Computed values

With ωB97M-V/SMD//B3LYP-D4, we obtain for acid-assisted Si–F hydrolysis of Si(OH)₃-F in water (acid: H₃O⁺) (etchant 1 mol dm⁻³, 1 additional explicit solvent water, associative mechanism) (remark: this method missed its lab check; with so few waters the separated reactants lie too high, so the etchant seems too reactive) a ΔG of the reactant complex vs. separated reactants (25 °C) of 28.2 kJ/mol, a ΔG of TS1 for Si-O bond formation at 25 °C with respect to the separate reactants of 60.8 kJ/mol, a Gibbs energy of the addition intermediate at 25 °C measured from the isolated reactants of 57.4 kJ/mol, a G_rel of transition state 2 (H transfer and Si–F bond rupture, 25 °C, zero at the isolated reactants) of 110.9 kJ/mol and a ΔG of the product complex vs. separated reactants (25 °C) of 72.2 kJ/mol.
With ωB97M-V/C-PCM//B3LYP-D4, we obtain for the NH₃-assisted aqueous-phase reaction GeH(OH)₂-GeH₃ + H2O (Ge–Ge cleavage, Ge cluster model) (3 added explicit waters, c(etchant) = 1 mol/L, along the associative path) (remark: this method missed its lab check) a ΔG of the reactant complex vs. separated reactants (25 °C) of 16.4 kJ/mol, a Gibbs free energy of the first intermediate (adduct) relative to the separated reactants at 25 °C of 50.9 kJ/mol, a ΔG(separated reactants → TS2) for Ge–Ge bond cleavage at 25 °C of 90.0 kJ/mol, a ΔG of the second intermediate vs. separated reactants (bond broken, new group bound to the center, 25 °C) of 86.5 kJ/mol, a free energy of the H-transfer transition state TS3 relative to the isolated reactants at 25 °C of 98.5 kJ/mol and a ΔG of the product complex vs. separated reactants (25 °C) of 10.5 kJ/mol.
Calculations on Si–O bond cleavage in Si(OH)F₂-OSiH₃ (a cluster model of SiO₂) by H₃PO₄ in aqueous solution (etchant 1 mol dm⁻³, 1 additional explicit solvent water, associative mechanism) with ωB97M-V/SMD//B3LYP-D4 (remark: this method missed its lab check) yield a ΔG of the reactant complex vs. separated reactants (25 °C) of 19.0 kJ/mol, a Gibbs free energy of the first intermediate (adduct) relative to the separated reactants at 25 °C of 28.4 kJ/mol, a Gibbs energy ΔG of the 2nd intermediate (addition complex) relative to the infinitely separated reactants at 25 °C of 51.3 kJ/mol, a Gibbs free energy change from the isolated reactants to transition state 3 (silicon–oxygen bond scission) at 25 °C of 52.7 kJ/mol and a ΔG of the product complex vs. separated reactants (25 °C) of 33.8 kJ/mol.
Calculations on the aqueous cleavage of the Si-H bond of Si(OSiH3)2(SiH3)-H (a cluster model of silicon's native oxide) by OH⁻ with N(CH3)4⁺ (3 further explicit waters, etchant at 1 mol/L, its parts already together, associative path) with ωB97M-V/C-PCM//B3LYP-D4 (remark: this method missed its lab check) yield a ΔG of the reactant complex vs. separated reactants (25 °C) of 25.6 kJ/mol, a ΔG‡(TS1) vs. separated reactants (Si–O formation + H transfer, 25 °C) of 27.0 kJ/mol, a Gibbs free energy of the first intermediate (adduct) relative to the separated reactants at 25 °C of -17.0 kJ/mol, a G_rel(TS2) at 25 °C (Si–H bond rupture, isolated reactants = 0) of 13.7 kJ/mol, a ΔG of the second intermediate vs. separated reactants (bond broken, new group bound to the center, 25 °C) of 0.1 kJ/mol and a ΔG of the product complex vs. separated reactants (25 °C) of -119.6 kJ/mol.
With PBE0-D3(BJ)/SMD//B3LYP-D4, we obtain for the breaking of the Si-N bond by OH⁻(aq) in SiN_x modeled as the cluster SiF₃-NHSi(NH₂)₃ (3 added explicit waters, c(etchant) = 1 mol/L, along the associative path) (remark: this method missed its lab check) a ΔG of the reactant complex vs. separated reactants (25 °C) of 13.4 kJ/mol, a ΔG‡(TS1) vs. separated reactants (Si–O formation + H transfer, 25 °C) of 35.9 kJ/mol, a Gibbs free energy of the first intermediate (adduct) relative to the separated reactants at 25 °C of -63.9 kJ/mol, a TS2 free energy referenced to the free reactants (H-transfer step, T = 25 °C) of -10.8 kJ/mol, a Gibbs energy ΔG of the 2nd intermediate (addition complex) relative to the infinitely separated reactants at 25 °C of -16.6 kJ/mol and a G(INT3, adduct) − G(separated reactants) at 25 °C of -29.2 kJ/mol.
With r2SCAN-D4/SMD//B3LYP-D4, we obtain for neutral aqueous hydrolysis of AlCl₂(H₂O)–PH₂ (a cluster mimicking AlP) at the Al–P bond (pure-water hydrolysis, 3 explicit water molecules added) (remark: this method missed its lab check; includes the metal's uptake of water; the metal may hold too few waters) a ΔG of the reactant complex vs. separated reactants (25 °C) of -15.9 kJ/mol, a Gibbs free energy of the first transition state (H transfer) relative to the separated reactants at 25 °C of 6.4 kJ/mol, a G_INT − ΣG(isolated reactants) at 25 °C for the intact-bond intermediate with nothing new on the metal apart from water of -66.2 kJ/mol, a G_rel(TS2) at 25 °C (Al–P bond rupture, isolated reactants = 0) of -65.2 kJ/mol and a ΔG of the product complex vs. separated reactants (25 °C) of -93.9 kJ/mol.
With ωB97M-V/C-PCM//B3LYP-D4, we obtain for cleavage of the gallium-nitrogen (Ga-N) bond of the GaN model cluster GaF₂(H₂O)-NHGa(OH)₂(H₂O) by H₂O₂ in water, the O-O bond of H₂O₂ remaining whole (3 additional explicit water molecules, 1 M etchant, pathway in which the metal first binds the incoming group) (remark: this method missed its lab check; includes the metal's uptake of water; the metal may hold too few waters; forms with a further bridge, which can be much lower, were left out) a ΔG of the reactant complex vs. separated reactants (25 °C) of -12.3 kJ/mol, a Gibbs energy of the first transition state relative to the separated reactants (2 Ga-O bonds form and H transfer, 25 °C) of 19.4 kJ/mol, a ΔG(separated reactants → intermediate) at 25 °C, with the bond still intact and a new ligand other than water on the metal of 3.1 kJ/mol, a G_rel(TS2) at 25 °C (Ga–N bond rupture, isolated reactants = 0) of 58.5 kJ/mol and a ΔG of the product complex vs. separated reactants (25 °C) of -20.7 kJ/mol.
Calculations on the aqueous cleavage of the Si-H bond of SiH2(NH2)-H (a cluster model of hydrogen-rich nitride or polysilazane) by HF (3 added explicit waters, c(etchant) = 1 mol/L, along the associative path) with ωB97M-V/C-PCM//B3LYP-D4 (remark: this method missed its lab check) yield a ΔG of the reactant complex vs. separated reactants (25 °C) of 16.9 kJ/mol, a ΔG of TS1 for Si-F bond formation at 25 °C with respect to the separate reactants of 30.3 kJ/mol, a Gibbs free energy of the first intermediate (adduct) relative to the separated reactants at 25 °C of -48.3 kJ/mol, a Gibbs free energy of TS2 (Si–O bond formation) relative to the separated reactants at 25 °C of 2.7 kJ/mol, a Gibbs energy ΔG of the 2nd intermediate (addition complex) relative to the infinitely separated reactants at 25 °C of -2.1 kJ/mol and a Gibbs energy of the third transition state relative to the separated reactants (Si-H breaks and 3 H transfers, 25 °C) of 60.5 kJ/mol.
Calculations on the aqueous oxidation of the Ge-H bond of GeH2(GeH3)-H (a cluster model of germanium) by H2O2 with HCl (3 further explicit waters, etchant at 1 mol/L, its parts already together, one-step oxidation) with r2SCAN-D4/SMD//B3LYP-D4 (remark: this method missed its lab check) yield a ΔG of the reactant complex vs. separated reactants (25 °C) of 23.5 kJ/mol, a relative free energy of the TS (Ge-H and O-O cleavage with Ge-O and H-O formation, separated reactants = 0, 25 °C) of 75.7 kJ/mol and a ΔG of the product complex vs. separated reactants (25 °C) of -353.4 kJ/mol.
With PBE0-D3(BJ)/SMD//B3LYP-D4, we obtain for the aqueous cleavage of the Si-N bond of Si(OSiH3)2(NH2)-NHSiH3 (a cluster model of silicon oxynitride) by HO2⁻ (keeping its O-O bond) (3 added explicit waters, c(etchant) = 1 mol/L, along the associative path) (remark: this method missed its lab check) a ΔG of the reactant complex vs. separated reactants (25 °C) of 14.8 kJ/mol, a Gibbs free energy of the first intermediate (adduct) relative to the separated reactants at 25 °C of 6.7 kJ/mol, a TS2 free energy referenced to the free reactants (H-transfer step, T = 25 °C) of 24.4 kJ/mol, a Gibbs energy ΔG of the 2nd intermediate (addition complex) relative to the infinitely separated reactants at 25 °C of 27.3 kJ/mol, a Gibbs free energy change from the isolated reactants to transition state 3 (silicon–nitrogen bond scission) at 25 °C of 42.8 kJ/mol and a ΔG of the product complex vs. separated reactants (25 °C) of -14.6 kJ/mol.
Calculations on the aqueous cleavage of the Si-Si bond of Si(OH)F-Si on an edge of a ten-atom cage cut from silicon and capped with H, as on a (100) face (a cluster model of silicon) by acid hydrolysis with H3O⁺ (3 added explicit waters, c(etchant) = 1 mol/L, along the associative path) with ωB97M-V/SMD//B3LYP-D4 (remark: this method missed its lab check; probably too high, as the hydronium must stay beside the bond) yield a ΔG of the reactant complex vs. separated reactants (25 °C) of 31.7 kJ/mol, a ΔG of TS1 for Si-O bond formation at 25 °C with respect to the separate reactants of 66.4 kJ/mol, a Gibbs free energy of the first intermediate (adduct) relative to the separated reactants at 25 °C of 60.2 kJ/mol, a Gibbs energy ΔG of the 2nd intermediate (addition complex) relative to the infinitely separated reactants at 25 °C of 98.4 kJ/mol, a Gibbs energy of the third transition state relative to the separated reactants, Si-Si breaks, 25 °C of 119.1 kJ/mol and a ΔG(isolated reactants → IM3) at 25 °C (bond broken and new group on the center in IM3) of 113.7 kJ/mol.
Calculations on bond-breaking attack by aqueous H₂O₂, whose O–O bond stays intact, on the Ti–O bond of the Ti-silicate model cluster Ti(OSiH₃)₂(OH)–OSiH₃ (3 additional explicit water molecules, 1 M etchant, pathway in which the metal first binds the incoming group) with ωB97M-V/C-PCM//B3LYP-D4 (remark: this method missed its lab check; includes the metal's uptake of water; the metal may hold too few waters; forms with a further bridge, which can be much lower, were left out) yield a ΔG of the reactant complex vs. separated reactants (25 °C) of 15.2 kJ/mol, a ΔG of TS1 for Ti-O bond formation at 25 °C with respect to the separate reactants of 28.7 kJ/mol, a G_rel of the 1st intermediate (intact bond, new metal-bound group other than H2O, T = 25 °C, referenced to separated reactants) of 27.9 kJ/mol, a G(TS2, 3 H transfers) − G(separated reactants) at 25 °C of 47.6 kJ/mol, a second-intermediate free energy referenced to the free reactants (bond not yet broken, entering group other than water bonded to the metal, 25 °C) of 0.5 kJ/mol and a Gibbs free energy change at 25 °C from the separated reactants to the third transition state (2 H transfers) of 20.8 kJ/mol.
Calculations on the aqueous cleavage of the Si-O bond of SiF3-OSiH3 (a cluster model of SiO2) by F⁻ (1 further explicit water, etchant at 1 mol/L, associative path) with r2SCAN-D4/SMD//B3LYP-D4 (remark: this method missed its lab check; with so few waters the separated reactants lie too high, so the etchant seems too reactive) yield a ΔG of the reactant complex vs. separated reactants (25 °C) of 22.5 kJ/mol, a Gibbs free energy of the first intermediate (adduct) relative to the separated reactants at 25 °C of -52.8 kJ/mol, a relative Gibbs energy of TS2 (Si-F formation and H transfer, 25 °C, separated reactants = 0) of 7.6 kJ/mol, a Gibbs energy ΔG of the 2nd intermediate (addition complex) relative to the infinitely separated reactants at 25 °C of -62.2 kJ/mol, a free energy of the H-transfer transition state TS3 relative to the isolated reactants at 25 °C of -9.4 kJ/mol and a G(INT3, adduct) − G(separated reactants) at 25 °C of -37.3 kJ/mol.
With r2SCAN-D4/SMD//B3LYP-D4, we obtain for Si–Ge bond cleavage in Si(GeH₃)(OH)₂-GeH₃ (a cluster model of SiGe) by HF in aqueous solution (4 added explicit waters, c(etchant) = 1 mol/L, along the associative path) (remark: this method missed its lab check) a ΔG of the reactant complex vs. separated reactants (25 °C) of 14.9 kJ/mol, a G(TS1) − ΣG(isolated reactants) at 25 °C (Si–F bond formation and 3 H transfers) of 44.7 kJ/mol, a Gibbs free energy of the first intermediate (adduct) relative to the separated reactants at 25 °C of 37.3 kJ/mol, a G_rel(TS2) at 25 °C (Si–Ge bond rupture, isolated reactants = 0) of 43.3 kJ/mol, a ΔG of the second intermediate vs. separated reactants (bond broken, new group bound to the center, 25 °C) of 26.5 kJ/mol and a ΔG of the product complex vs. separated reactants (25 °C) of -91.2 kJ/mol.
With ωB97M-V/SMD//B3LYP-D4, we obtain for the aqueous cleavage of the Si-Ge bond of Si(OH)-Ge at a corner of a ten-atom cage cut from silicon and capped with H, as on a (111) face, with Si elsewhere (a cluster model of SiGe) by HF (3 further explicit waters, etchant at 1 mol/L, associative path) (remark: this method missed its lab check) a ΔG of the reactant complex vs. separated reactants (25 °C) of 19.2 kJ/mol, a G(TS1) − ΣG(isolated reactants) at 25 °C (Si–F bond formation and 2 H transfers) of 58.5 kJ/mol, a Gibbs free energy of the first intermediate (adduct) relative to the separated reactants at 25 °C of 50.5 kJ/mol, a ΔG of the second intermediate vs. separated reactants (bond broken, new group bound to the center, 25 °C) of 53.1 kJ/mol and a ΔG of the product complex vs. separated reactants (25 °C) of -54.8 kJ/mol.
Calculations on the Si(SiH₃)₂(OH)-H cluster (silicon model) with its Si-H bond oxidized by H₂O₂ and HCl in aqueous solution (multi-step oxidation pathway, 3 extra explicit waters, 1 mol L⁻¹ pre-associated etchant) with r2SCAN-D4/SMD//B3LYP-D4 (remark: this method missed its lab check) yield a ΔG of the reactant complex vs. separated reactants (25 °C) of 16.5 kJ/mol, a ΔG‡(TS1) vs. separated reactants (Si–O formation + H transfer, 25 °C) of 42.2 kJ/mol, a Gibbs free energy of the first intermediate (adduct) relative to the separated reactants at 25 °C of 45.3 kJ/mol, a TS2 free energy referenced to the free reactants (H-transfer step, T = 25 °C) of 48.1 kJ/mol, a Gibbs energy ΔG of the 2nd intermediate (addition complex) relative to the infinitely separated reactants at 25 °C of 42.3 kJ/mol and a Gibbs energy of the third transition state relative to the separated reactants (H-O forms, Si-H breaks, O-O breaks and 3 H transfers, 25 °C) of 69.8 kJ/mol.
Calculations on the acid hydrolysis reaction of SiF₃-OGa(OH)₂(H₂O) with H₃O⁺ (aqueous Si–O cleavage, Ga silicate cluster model) (3 added explicit waters, c(etchant) = 1 mol/L, along the associative path) with ωB97M-V/SMD//B3LYP-D4 (remark: this method missed its lab check; includes the metal's uptake of water; the metal may hold too few waters; forms with a further bridge, which can be much lower, were left out) yield a ΔG of the reactant complex vs. separated reactants (25 °C) of -17.3 kJ/mol, a ΔG of TS1 for Si-O bond formation at 25 °C with respect to the separate reactants of 12.4 kJ/mol, a Gibbs free energy of the first intermediate (adduct) relative to the separated reactants at 25 °C of 2.6 kJ/mol, a Gibbs energy ΔG of the 2nd intermediate (addition complex) relative to the infinitely separated reactants at 25 °C of -12.4 kJ/mol, a Gibbs free energy change at 25 °C from the separated reactants to the third transition state (2 H transfers) of 13.9 kJ/mol and a G(INT3, adduct) − G(separated reactants) at 25 °C of -7.7 kJ/mol.
Calculations on neutral aqueous hydrolysis of Si(GeH₃)(OH)₂–GeH₃ (a cluster mimicking SiGe) at the Si–Ge bond (in water alone, 1 additional explicit solvent water, direct route with no adduct) with PBE0-D3(BJ)/SMD//B3LYP-D4 (remark: this method missed its lab check) yield a ΔG of the reactant complex vs. separated reactants (25 °C) of 8.7 kJ/mol, a G(TS1) − G(separated reactants) at 25 °C (forming Si–O and breaking Si–Ge with H transfer) of 89.1 kJ/mol, a free energy at 25 °C of the bond-cleaved intermediate with a new group on the centre, relative to the isolated reactants of 80.9 kJ/mol, a TS2 free energy referenced to the free reactants (H-transfer step, T = 25 °C) of 82.0 kJ/mol and a ΔG of the product complex vs. separated reactants (25 °C) of -70.4 kJ/mol.
With PBE0-D3(BJ)/SMD//B3LYP-D4, we obtain for Ga–N bond cleavage in Ga(NH₂)₂(NH₃)-NHGa(NH₂)₂(NH₃) (a cluster model of GaN) by HF in aqueous solution (3 additional explicit water molecules, 1 M etchant, pathway in which the metal first binds the incoming group) (remark: this method missed its lab check; includes the metal's uptake of water; the metal may hold too few waters; forms with a further bridge, which can be much lower, were left out) a ΔG of the reactant complex vs. separated reactants (25 °C) of -157.7 kJ/mol, a ΔG of TS1 for Ga-F bond formation at 25 °C with respect to the separate reactants of -104.4 kJ/mol, a ΔG(separated reactants → intermediate) at 25 °C, with the bond still intact and a new ligand other than water on the metal of -126.1 kJ/mol, a G_rel(TS2) at 25 °C (Ga–N bond rupture, isolated reactants = 0) of -86.8 kJ/mol and a ΔG of the product complex vs. separated reactants (25 °C) of -142.8 kJ/mol.
Calculations on neutral aqueous hydrolysis of Si(OH)₂F–OSi(OH)₃ (a cluster mimicking SiO₂) at the Si–O bond (neat H₂O, associative path, 4 added explicit H₂O) with r2SCAN-D4/SMD//B3LYP-D4 (remark: this method missed its lab check) yield a ΔG of the reactant complex vs. separated reactants (25 °C) of -6.4 kJ/mol, a ΔG of TS1 for Si-O bond formation at 25 °C with respect to the separate reactants of 28.4 kJ/mol, a Gibbs free energy of the first intermediate (adduct) relative to the separated reactants at 25 °C of 24.4 kJ/mol, a TS2 free energy referenced to the free reactants (H-transfer step, T = 25 °C) of 29.8 kJ/mol, a Gibbs energy ΔG of the 2nd intermediate (addition complex) relative to the infinitely separated reactants at 25 °C of 29.4 kJ/mol and a free energy of the H-transfer transition state TS3 relative to the isolated reactants at 25 °C of 37.0 kJ/mol.
With LC-ωPBE-D3(BJ)/SMD//B3LYP-D4, we obtain for the aqueous cleavage of the Si-O bond of SiF-O at a corner of the prism Si6O9, on the edge between its two triangles, whose other corners bear H (a cluster model of SiO2) by HF with H3O⁺ (1 M pre-complexed etchant, +3 explicit H2O, associative route) (remark: this method missed its lab check) a ΔG of the reactant complex vs. separated reactants (25 °C) of 37.3 kJ/mol, a ΔG‡(TS1) vs. separated reactants (Si–F formation + H transfer, 25 °C) of 60.2 kJ/mol, a Gibbs energy of the addition intermediate at 25 °C measured from the isolated reactants of 48.4 kJ/mol, a G_rel of transition state 2 (H transfer and Si–O bond rupture, 25 °C, zero at the isolated reactants) of 69.2 kJ/mol and a ΔG of the product complex vs. separated reactants (25 °C) of 27.9 kJ/mol.
With PBE0-D3(BJ)/SMD//B3LYP-D4, we obtain for Ti–O bond cleavage in Ti(OH)₃-OTi(OH)₃ (a cluster model of TiO₂) by HF in aqueous solution (6 additional explicit water molecules, 1 M etchant, pathway in which the metal first binds the incoming group) (remark: this method missed its lab check; includes the metal's uptake of water; the metal may hold too few waters; forms with a further bridge, which can be much lower, were left out) a ΔG of the reactant complex vs. separated reactants (25 °C) of 0.1 kJ/mol, a ΔG of TS1 for Ti-F bond formation at 25 °C with respect to the separate reactants of 26.0 kJ/mol, a ΔG(separated reactants → intermediate) at 25 °C, with the bond still intact and a new ligand other than water on the metal of -32.8 kJ/mol, a G_rel(TS2) at 25 °C (Ti–O bond rupture, isolated reactants = 0) of 12.9 kJ/mol and a ΔG of the product complex vs. separated reactants (25 °C) of -3.6 kJ/mol.
Calculations on the aqueous cleavage of the Si-O bond of Si(OSiH3)2(O⁻)-OSiH3 (a cluster model of SiO2 in an alkali) by HF with H3O⁺ (1 M pre-complexed etchant, +3 explicit H2O, associative route) with r2SCAN-D4/SMD//B3LYP-D4 (remark: this method missed its lab check) yield a ΔG of the reactant complex vs. separated reactants (25 °C) of -69.6 kJ/mol, a ΔG‡(TS1) vs. separated reactants (Si–F formation + H transfer, 25 °C) of -31.4 kJ/mol, a Gibbs free energy of the first intermediate (adduct) relative to the separated reactants at 25 °C of -48.5 kJ/mol, a Gibbs energy ΔG of the 2nd intermediate (addition complex) relative to the infinitely separated reactants at 25 °C of -41.6 kJ/mol and a ΔG of the product complex vs. separated reactants (25 °C) of -65.2 kJ/mol.
Calculations on aqueous-phase Si–N bond breaking by H₃PO₄ in silicon nitride modeled by the Si(NH₂)₃-NH₂ cluster (2 added explicit waters, c(etchant) = 1 mol/L, along the associative path) with r2SCAN-D4/SMD//B3LYP-D4 (remark: this method missed its lab check) yield a ΔG of the reactant complex vs. separated reactants (25 °C) of -34.2 kJ/mol, a ΔG‡(TS1) vs. separated reactants (Si–O formation + H transfer, 25 °C) of -11.7 kJ/mol, a Gibbs energy of the addition intermediate at 25 °C measured from the isolated reactants of -97.5 kJ/mol, a G_rel(TS2) at 25 °C (Si–N bond rupture, isolated reactants = 0) of -48.4 kJ/mol and a ΔG of the product complex vs. separated reactants (25 °C) of -146.4 kJ/mol.
With LC-ωPBE-D3(BJ)/SMD//B3LYP-D4, we obtain for the cleavage of the Si–O bond by aqueous OH⁻ in the Si(OH)F₂-OSiH₃ cluster model of SiO₂ (4 added explicit waters, c(etchant) = 1 mol/L, along the associative path) (remark: this method missed its lab check) a ΔG of the reactant complex vs. separated reactants (25 °C) of -37.6 kJ/mol, a ΔG‡(TS1) vs. separated reactants (Si–O formation + H transfer, 25 °C) of 15.3 kJ/mol, a Gibbs free energy of the first intermediate (adduct) relative to the separated reactants at 25 °C of 13.6 kJ/mol, a Gibbs energy ΔG of the 2nd intermediate (addition complex) relative to the infinitely separated reactants at 25 °C of -54.4 kJ/mol, a Gibbs free energy change from the isolated reactants to transition state 3 (silicon–oxygen bond scission) at 25 °C of 12.9 kJ/mol and a ΔG of the product complex vs. separated reactants (25 °C) of -27.8 kJ/mol.
With r2SCAN-D4/SMD//B3LYP-D4, we obtain for the aqueous cleavage of the Zn-O bond of Zn(OH)(H2O)2-OZn(OH)(H2O)2 (a cluster model of an oxide of In, Ga, Zn or Sn, such as IGZO or ITO) by HO2⁻ (keeping its O-O bond) (3 additional explicit water molecules, 1 M etchant, pathway in which the metal first binds the incoming group) (remark: this method missed its lab check; includes the metal's uptake of water; the metal may hold too few waters; forms with a further bridge, which can be much lower, were left out) a ΔG of the reactant complex vs. separated reactants (25 °C) of -42.3 kJ/mol.
Calculations on the aqueous cleavage of the Si-O bond of Si(CH=CH2)(CH3)2-OSiH3 (a cluster model of a silylated oxide or low-k film) by acid hydrolysis with H3O⁺ (with 3 extra water molecules treated explicitly, 1 mol L⁻¹ etchant, direct pathway involving no adduct) with LC-ωPBE-D3(BJ)/SMD//B3LYP-D4 (remark: this method missed its lab check; probably too high, as the hydronium must stay beside the bond) yield a ΔG of the reactant complex vs. separated reactants (25 °C) of 31.6 kJ/mol, a free energy of the activated complex relative to the isolated reactants, new Si-O bond forming as an old Si-O bond breaks with H transfer, 25 °C of 92.2 kJ/mol and a ΔG of the product complex vs. separated reactants (25 °C) of 44.9 kJ/mol.
With PBE0-D3(BJ)/SMD//B3LYP-D4, we obtain for the aqueous cleavage of the Ge-O bond of Ge(SiH3)3-OH (a cluster model of SiGe) by HF with H3O⁺ (3 further explicit waters, etchant at 1 mol/L, its parts already together, associative path) (remark: this method missed its lab check) a ΔG of the reactant complex vs. separated reactants (25 °C) of 5.6 kJ/mol, a Gibbs energy of the addition intermediate at 25 °C measured from the isolated reactants of 19.0 kJ/mol and a ΔG of the product complex vs. separated reactants (25 °C) of 4.2 kJ/mol.
Calculations on the Ge(GeH₃)(OH)₂-GeH₃ + F⁻ reaction in water (Ge-Ge cleavage, Ge cluster model) (4 added explicit waters, c(etchant) = 1 mol/L, along the associative path) with LC-ωPBE-D3(BJ)/SMD//B3LYP-D4 (remark: this method missed its lab check) yield a ΔG of the reactant complex vs. separated reactants (25 °C) of 23.4 kJ/mol, a ΔG of TS1 for Ge-F bond formation at 25 °C with respect to the separate reactants of 47.0 kJ/mol, a Gibbs free energy of the first intermediate (adduct) relative to the separated reactants at 25 °C of 40.7 kJ/mol, a ΔG(separated reactants → TS2) for Ge–Ge bond cleavage at 25 °C of 125.2 kJ/mol, a ΔG of the second intermediate vs. separated reactants (bond broken, new group bound to the center, 25 °C) of 115.9 kJ/mol and a free energy of the H-transfer transition state TS3 relative to the isolated reactants at 25 °C of 123.3 kJ/mol.
With ωB97M-V/SMD//B3LYP-D4, we obtain for W–O bond cleavage in WO₂(OH)-OWO₂OH (a cluster model of WO₃) by H₃PO₄ in aqueous solution (no added explicit waters, c(etchant) = 1 mol dm⁻³, path starting with coordination of the new group to the metal) (remark: this method missed its lab check; includes the metal's uptake of water; the metal may hold too few waters; forms with a further bridge, which can be much lower, were left out) a ΔG of the reactant complex vs. separated reactants (25 °C) of -3.6 kJ/mol, a ΔG of TS1 for W-O bond formation at 25 °C with respect to the separate reactants of 2.5 kJ/mol, a G_rel of the 1st intermediate (intact bond, new metal-bound group other than H2O, T = 25 °C, referenced to separated reactants) of -17.6 kJ/mol, a Gibbs free energy of TS2 (W–O bond formation) relative to the separated reactants at 25 °C of -3.4 kJ/mol, a second-intermediate free energy referenced to the free reactants (bond not yet broken, entering group other than water bonded to the metal, 25 °C) of -16.0 kJ/mol and a ΔG of the product complex vs. separated reactants (25 °C) of 14.2 kJ/mol.
With LC-ωPBE-D3(BJ)/SMD//B3LYP-D4, we obtain for SiGe cluster model SiH(GeH₃)₂-H undergoing Si-H oxidation by H₂SO₅ in water (3 additional explicit water molecules, 1 M preassociated etchant, single-step oxidation) (remark: this method missed its lab check) a ΔG of the reactant complex vs. separated reactants (25 °C) of 30.0 kJ/mol, an activation Gibbs energy ΔG‡ with respect to separated reactants, Si–O and H–O bonds forming, Si–H and O–O bonds breaking, H transfer, 25 °C of 152.2 kJ/mol and a ΔG of the product complex vs. separated reactants (25 °C) of -404.8 kJ/mol.
Calculations on the cleavage of the Al–N bond by aqueous OH⁻ in the Al(NH₂)₂(NH₃)-NHAl(NH₂)₂(NH₃) cluster model of AlN (3 more waters included explicitly, 1 mol dm⁻³ etchant, proceeds by hydrolysis) with ωB97M-V/SMD//B3LYP-D4 (remark: this method missed its lab check; a structure keeps a stray imaginary mode; includes the metal's uptake of water; the metal may hold too few waters; forms with a further bridge, which can be much lower, were left out) yield a ΔG of the reactant complex vs. separated reactants (25 °C) of -128.1 kJ/mol.